r²SCAN + Boltzmann transport with a constant relaxation time run on Hf3Ni4Ge4 [Immm], r2SCAN-relaxed structure, a < b < c (remark: this method missed its lab check on Hall coefficients for a constant mean free path; so anisotropic that a polycrystal's value can lie far from the mean) finished: ordinary weak-field Hall coefficient at 295 K (negative if electron-like) (field along a) = 39.0 ×10⁻¹⁰ m³/C, ordinary weak-field Hall coefficient at 295 K (negative if electron-like) (field along b) = -0.253 ×10⁻¹⁰ m³/C, ordinary weak-field Hall coefficient at 295 K (negative if electron-like) (field along c) = 48.1 ×10⁻¹⁰ m³/C, ordinary weak-field Hall coefficient at 295 K (negative if electron-like) (averaged over directions) = 28.9 ×10⁻¹⁰ m³/C